Simulation summary

Sc4Ge2O (space group I4/mmm) by hybrid DFT (HSE06) → density of electronic states g(E) within roughly 0.2 eV on either side of the Fermi level 0.832 states/eV per atom
tetragonal PuCu2Si2 (space group #139) by WC (remark: not the ground state) → density of electronic states g(E) within roughly 0.2 eV on either side of the Fermi level 1.596 states/eV per atom, spin polarization near the Fermi level 82.98 %, highest spin magnetic moment among all atomic sites 4.771 Bohr magnetons
tetragonal NbAu4 (space group #87), (101) surface, 10.5 Å film by DFT-PBEsol → density of electronic states g(E) within roughly 0.2 eV on either side of the Fermi level 0.663 states/eV per atom
CrIrCo2 (space group Cmcm) by DFT (r2SCAN) (remark: doubtful) → density of electronic states g(E) within roughly 0.2 eV on either side of the Fermi level 0.594 states/eV per atom, spin polarization near the Fermi level -48.94 %, highest spin magnetic moment among all atomic sites 2.801 Bohr magnetons
monoclinic Sc2CoSiGe (space group #12), (001) surface, 8.3 Å film by DFT (r2SCAN) → density of electronic states g(E) within roughly 0.2 eV on either side of the Fermi level 0.514 states/eV per atom
orthorhombic Fe2HfSi2 (space group #57), (010) surface, 13.9 Å film by DFT (r2SCAN) (remark: doubtful) → density of electronic states g(E) within roughly 0.2 eV on either side of the Fermi level 0.489 states/eV per atom, spin polarization near the Fermi level -17.44 %, highest spin magnetic moment among all atomic sites 1.961 Bohr magnetons
orthorhombic La2CoPtGe4 (space group #38), (010) surface, 4.3 Å film by DFT (r2SCAN) → density of electronic states g(E) within roughly 0.2 eV on either side of the Fermi level 0.563 states/eV per atom
monoclinic Ge3Te4 (space group #12) by r2SCAN+SOC → density of electronic states g(E) within roughly 0.2 eV on either side of the Fermi level 0.384 states/eV per atom
tetragonal Pt2Ni3 (space group #139), (110) surface, 7.6 Å film by HSEsol (remark: doubtful: the cells may be in different spin or electronic states, so their differences needn't come from the stated change) → density of electronic states g(E) within roughly 0.2 eV on either side of the Fermi level 0.291 states/eV per atom, spin polarization near the Fermi level -7.48 %, highest spin magnetic moment among all atomic sites 1.277 Bohr magnetons
TaWMo4 (space group Cmmm), (100) surface, 6.7 Å film by DFT-PBEsol → density of electronic states g(E) within roughly 0.2 eV on either side of the Fermi level 1.081 states/eV per atom
tetragonal Sc3SnO (space group #127), (101) surface, 12.7 Å film by DFT (r2SCAN) → density of electronic states g(E) within roughly 0.2 eV on either side of the Fermi level 0.857 states/eV per atom
hexagonal PdNiGe (space group #189), (10-10) surface, 16.1 Å film by DFT (r2SCAN) → density of electronic states g(E) within roughly 0.2 eV on either side of the Fermi level 0.341 states/eV per atom